{"formula": "Sr2SO", "sg": "P4/mmm", "xc": "PBE", "remark": "doubtful: the cell and its end members may not have kept one structure", "energy of mixing from SrO and SrS in the Fm-3m structure [meV/atom]": 223.5}
{"formula": "Sr4S3O", "sg": "Pm-3m", "xc": "PET-OMAD-S+D3(BJ) (machine-learned potential)", "remark": "doubtful: the cell and its end members may not have kept one structure", "energy of mixing from SrO and SrS in the Fm-3m structure [meV/atom]": 163.0}